Simulation summary

r2SCAN meta-GGA gives the point defect Va$_{\mathrm{V}}^{0}$ in Ta$_3$VN$_4$ (P-6m2, No. 187) (32-atom simulation cell, with respect to the elemental phases) a formation energy of 4.12 eV.

r2SCAN meta-GGA gives the (100) surface of CaScPt2Al (I-4m2) (10.4 Å film) a density of states within about 0.2 eV of the Fermi level of 0.530 states/eV per atom.

DFT (PBEsol) predicts that RbKCdO$_2$ (I4mm, No. 107) has a volume of 22.6 Å³/atom.

r2SCAN meta-GGA predicts that the point defect v$_{\mathrm{Sr}}^{0}$ in SrInGeH (P3m1, No. 156) (simulation box of 36 atoms) has a mean outward shift of the defect site's first shell of neighbours of 0.114 Å and a largest shift of a host atom of 0.211 Å.

HSE06 hybrid DFT gives a slab model of the (10-10) surface of Nb$_2$CoAl$_3$ (with a thickness of about 13 Å, orientation given in the ordered crystal's own axes) a calculated band gap of 0.00 eV.

DFT-LDA gives the point defect As$_{\mathrm{C}}$ in MgCN$_2$ (R-3m, No. 166) (1 out of 8) a net spin moment of the cell of 0.999 μB and a largest spin moment on one atom of 0.336 μB.

DFT (PBEsol) gives Ag$_8$InGa$_2$ (Cm, No. 8) a formation energy of -0.04 eV/atom.

r2SCAN meta-GGA predicts that Li6Be3Si2Ge (Imm2) has a volume of 12.0 Å³/atom.

mBEEF gives the point defect v$_{\mathrm{Si}}^{0}$ (11-fold site) in Fe$_2$Si$_3$ (P-3m1, No. 164) (simulation box of 30 atoms) a density of states within about 0.4 eV of the Fermi level of 0.665 states/eV per atom.

optB88-vdW gives a neutral H interstitial in MnWO4 (Cmcm) (36-atom cell, from the pure elements) (remark: not the ground state; doubtful: it includes the strain energy of another functional's geometry) a formation energy of 1.17 eV.

r2SCAN meta-GGA predicts that the (001) facet of Ta$_3$WMo$_8$ (Immm, No. 71) (film 14.3 angstroms in thickness) has a density of states within about 0.2 eV of the Fermi level of 0.648 states/eV per atom.

PBEsol+D3 gives the (001) surface of Sr4O3F2 (C2/m) (15.3 Å film) an ionization potential of 4.51 eV.

r2SCAN meta-GGA predicts that the point defect As$_{\mathrm{Al}}^{0}$ in In$_3$AlAs$_3$Sb (Pm, No. 6) (32-atom simulation cell, with respect to the elemental phases) has a formation energy of 2.03 eV.

DFT-LDA predicts that the point defect Ta$_{\mathrm{Ga}}$ in GaS (R-3m, No. 166) (1 out of 14) (remark: doubtful: it includes the strain energy of another functional's geometry) has a substitution energy of 2.52 eV.

rVV10 gives the point defect Sn$_{\mathrm{i}}^{0}$ in NbSnPtS$_6$ (P3m1, No. 156) (simulation box of 36 atoms) a density of states within about 0.4 eV of the Fermi level of 0.287 states/eV per atom.

HSE06 hybrid DFT predicts that Ni5Co2Cu4 (Cm) has a density of states within about 0.4 eV of the Fermi level of 0.296 states/eV per atom, a spin polarisation near the Fermi level of -26.98 % and a largest spin moment on one atom of 2.207 μB.

DFT (PBEsol) gives the (110) facet of GaAlAsSb (Pmc2$_1$, No. 26) (film 14.4 angstroms in thickness) a calculated smallest direct gap of 0.862 eV.

DFT (PBEsol) predicts that the (100) facet of Fe$_3$Ni$_4$Ga (I4/mmm, No. 139) (film 5.3 angstroms in thickness) has a surface energy of 2.45 J/m2.

r2SCAN+D3(BJ) predicts that a two-dimensional structure of Ga$_4$Se$_3$S (Cm, No. 8) (thickness of 2 layers) has a cleavage energy of 0.27 J/m2.

r2SCAN+D3(BJ) gives Ga substituting for Ti in ZrTiSnS6 (P3m1) (1 in 4) (remark: doubtful: the moment doesn't fit the electron count, so bands are partly filled on this k-mesh) a net spin moment of the cell of 0.556 μB and a largest spin moment on one atom of 0.067 μB.

MACE-MPA-0 (machine-learned potential) gives AgInS$_2$O$_8$ (C2/m, No. 12) a shear modulus (Hill average) of 17.50 GPa, a Young's modulus (Hill average) of 45.72 GPa, a highest zone-centre vibration of the computed cell of 1174 cm⁻¹, a Poisson's ratio (Hill average) of 0.306, a longitudinal speed of sound in a polycrystal of 4.001 km/s and a transverse speed of sound in a polycrystal of 2.115 km/s.

DFT (PBEsol) gives the point defect Zn$_{\mathrm{i}}^{0}$ in Zn$_3$Al$_2$Te$_6$ (R3, No. 146) (33-atom simulation cell, with respect to the elemental phases) a formation energy of 1.09 eV.

MS1 gives the point defect S$_{\mathrm{Br}}$ in Zr$_2$BrCl$_5$ (Amm2, No. 38) (1 out of 4) (remark: doubtful: a missing or small moment may come from starting with too little spin, or none) a calculated gap between filled and empty levels of 0.000 eV.

PBEsol+DMFT predicts that LuPdSi (Fdd2, No. 43) has a largest lasting moment of a d shell in the paramagnet of 0.000 μB, a largest instantaneous moment of a d shell of 0.767 μB and a mass enhancement of the quasiparticles of 1.005.